Simulation summary

## HfRe<sub>2</sub>S<sub>3</sub>Se<sub>3</sub>, sheet
PBEsol results
mean nearest-neighbour (NN) spacing: 2.435 Å
z<sub>max</sub> − z<sub>min</sub> of the atomic positions: 3.229 Å
lattice parameter a: 5.645 Å
mean separation ⟨d⟩ between hafnium and its 6 closest neighbors: 2.563 Å
mean separation ⟨d⟩ between rhenium and its 6 closest neighbors: 2.442 Å

## (110) orthorhombic YAl<sub>2</sub>N<sub>3</sub> surface in Cmc2<sub>1</sub>, #36, d<sub>slab</sub> = 5.0 Å
PBEsol results
mean nearest-neighbour (NN) spacing: 1.899 Å
height difference between the highest and lowest nuclei in the film: 3.826 Å
shortest interatomic distance d<sub>min</sub>: 1.832 Å

## ZnSiP2 in P3m1, (11-20) surface, 5.6 Å film
PBE results
remark: doubtful: it includes the strain energy of another functional's geometry
surface energy per unit area: 0.54 J/m2

## rock salt PbTe
PBEsol results
lattice parameter a: 6.445 Å
experimental value: a = 6.462 Å (298 K)

## MgSnBr<sub>6</sub>, sheet
PBE results
calculated energy gap: 2.08 eV

## MnVInB2 in C2/m
PBE results
remark: doubtful
alloy formation enthalpy from the Cmmm parent compounds Mn<sub>2</sub>InB<sub>2</sub> and V<sub>2</sub>InB<sub>2</sub>: 15.62 meV/atom

## monoclinic In<sub>2</sub>SSe<sub>2</sub> in Cm, #8
HSE06@PBE results
calculated energy gap: 1.21 eV

## monoclinic BiSb<sub>3</sub>Se<sub>3</sub>Te<sub>3</sub> in Cm, #8, sheet, 1L
PBE+D3 results
energy of cleavage: 0.38 J/m2